compound  symmetry  functional  K<sub>0</sub> [GPa]
Ag<sub>14</sub>Te  P4/nmm  r²SCAN+rVV10  101